formula, symmetry, functional, resistivity of a square wire of width 8 nm at 300 K [uOhm cm]
CsCu₄P₂, "Cmmm, no. 65", PBEsol, 18.8
Li₂CuSn₂, "I4₁/amd, no. 141", PBEsol, 28.2
γ-titanium monoaluminide, -, PBEsol, 24.3
Pt3InAl2, P6/mmm, PBEsol, 7.1
CaNi₂Zn₃, "P6/mmm, no. 191", PBEsol, 12.9
NbMoN, "P4/nmm, no. 129", PBEsol, 23.1
CsRh2P2, I4/mmm, PBEsol, 28.2
LaRhSiH, "P4/nmm, no. 129", PBEsol, 57.2
NiPtCuAl, "P4/nmm, no. 129", PBEsol, 16.3
YPd₃H, "P6₃/mmc, no. 194", PBEsol, 10.1
CsYHg4, P6/mmm, PBEsol, 80.0
Li₃IrPd₂, "P3̄m1, no. 164", PBEsol, 8.3
Zr₆N, "R3̄, no. 148", PBEsol, 81.3
NaCl-type PaAs, -, PBEsol, 20.5
ThAsS, P4/nmm, PBEsol, 26.2
ThSnSe, "P4/nmm, no. 129", PBEsol, 31.6